hexagonal RbK5AsBi (P-6m2, hexagonal)
functional: HSE06
energy of mixing from K6AsBi and Rb6AsBi in the P-6m2 structure: 17.2 meV/atom

trigonal Rb4K2AsBi (P3m1, trigonal)
functional: optB88-vdW
remark: doubtful: it includes the strain energy of another functional's geometry
energy of mixing from K6AsBi and Rb6AsBi in the P-6m2 structure: 11.76 meV/atom